crystal; space group; system; method; result
BN; F-43m; substitutional nickel impurity at the boron site; hybrid DFT (HSE06); "d_min(Ni–N), q = -2 1.82 Å; Ni displacement from the ideal lattice site, charge state -2 0.02 Å"
InAl7N8; Cm; substitutional nickel impurity at the aluminum site, atomically ordered alloy, substitution at the 2a Wyckoff site, 4 neighbouring N atoms, average site–N distance 1.91 Å; hybrid DFT (HSE06); "d_min(Ni–N), q = +1 1.89 Å; Ni displacement from the ideal lattice site, charge state +1 0.02 Å; d_min(Ni–N), q = 0 1.93 Å; Ni displacement from the ideal lattice site, charge state 0 0.01 Å; d_min(Ni–N), q = -1 2.02 Å; Ni displacement from the ideal lattice site, charge state -1 0.03 Å"
YAl3N4; Cm; interstitial nickel, alloy with an ordered atomic arrangement; hybrid DFT (HSE06); "d_min(Ni–N), q = +2 2.02 Å; d_min(Ni–N), q = +1 1.98 Å; d_min(Ni–N), q = 0 1.86 Å"